Calculations on the reaction IrH(PF3)4(g) + 23/2 H2O(g) → Ir(s) + 23/4 O2(g) + 4 PH3(g) + 12 HF(g) with CCSD(T) with measured sublimation enthalpies yield a reaction enthalpy at 298 K of 37.15 eV.
With r2SCAN, we obtain for an Al atom (bonded to 8 Ti at 2.69 to 2.86 Å and 1 Hf at 3.00 Å; in the electrode's outer plane) in a stack of Ti3AlC(001)/m-HfO2(001)/Ti3AlC(001) stack (remark: one small model of the interface; the stack's own moments are left out) a Bader charge of Al (ground state) of -1.29 e.
With r2SCAN, we obtain for Zn at the [0001]-tilt Σ7 (21-30) symmetric grain boundary in hcp Ru (substitutional at Ru site, 1.64 solute atoms/nm²) a shortest Zn-Ru distance of 2.68 Å, a Bader charge of the Zn solute of 0.39 e and an expansion normal to the boundary, relative to the clean one of 0.03 Å.
With HSE06, we obtain for P42/nmc tetragonal HfO2 containing 6.25% aluminum and 6.25% tantalum on the metal sites (zero external stress, random alloy modelled by one Hf28Al2Ta2O64 SQS) (remark: not checked against measurements; the tetragonal cell is distorted, and is tetragonal only on average) a shortest edge of the pseudocubic cell of 5.045 Å, a middle edge of the pseudocubic cell of 5.087 Å and a longest edge of the pseudocubic cell of 5.241 Å.
With r2SCAN, we obtain for a Ga atom (bonded to 4 O at 1.82 to 1.86 Å) (the 3rd highest in coupling of 3 such) in a-GaZnO (Ga:Zn = 5:1) (quenched, defect-free, sample ID 1) (remark: such values missed their lab check; a learned potential made the glass) a quadrupole coupling C_Q of ⁷¹Ga of -8.0 MHz and a field-gradient asymmetry η of 0.70.
Calculations on the initial uptake of (2,4-dimethylpentadienyl)(ethylcyclopentadienyl)ruthenium after the inhibitor butanethiol (100 Pa; a layer with a one-molecule gap in each cell wherever it stays) on pristine TiN(100) compared to amorphous Si3N4 bearing NH2 (4.3 nm⁻²) and NH (4.3 nm⁻²) (precursor partial pressure 10 Pa) with transition-state theory on r2SCAN+rVV10 (no better than guessing on published processes) (remark: this method missed its lab check on sticking probabilities; first steps on ideal surfaces, not a film's selectivity; one patch of a glass that a learned potential made; the limits are for a further step that takes 1 s or no time; the slab has a lower form; this approach missed its lab check on selectivity; uptake on Si3N4 may be too low; uptake on TiN(100) may be too low) yield a lower limit of log10 of the uptake rate on TiN(100) over that on Si3N4 (150 °C) of -67.1, a lower limit of log10 of the uptake rate on TiN(100) over that on Si3N4 (250 °C) of -47.9, a lower limit of log10 of the uptake rate on TiN(100) over that on Si3N4 (350 °C) of -41.2, a upper limit of log10 of the uptake rate on TiN(100) over that on Si3N4 (150 °C) of -50.8, a upper limit of log10 of the uptake rate on TiN(100) over that on Si3N4 (250 °C) of -41.0 and a upper limit of log10 of the uptake rate on TiN(100) over that on Si3N4 (350 °C) of -35.5.
Calculations on polar orthorhombic (Pca21) HfO2 with Al on 3.12% of the cation sites and Nb on 3.12% of the cation sites (stress-free, one quasi-random Hf30AlNbO64 cell, uniform polarization reversal with the polar and spacer layers swapping roles) with r2SCAN+rVV10 yield a volume per cation site (at the transition state) of 34.82 Å³ and a calculated band gap (at the transition state) of 3.91 eV.
Calculations on Si_Hf in o-HfO2 [Pca21, No. 29] (charge -1, spin 1/2, about C1 symmetry, nucleus: O with 1 Si at 1.71 Å and 2 Hf at 2.11 to 2.23 Å, 1.71 Å from the atom with the most spin) with HSE06 (remark: the electron may be partly the host's own) yield a principal ¹⁷O hyperfine value (smallest in size) of -44.7 MHz, a principal ¹⁷O hyperfine value (middle in size) of -45.6 MHz, a principal ¹⁷O hyperfine value (largest in size) of -68.3 MHz and a core-polarization part of the isotropic ¹⁷O hyperfine coupling of 5.09 MHz.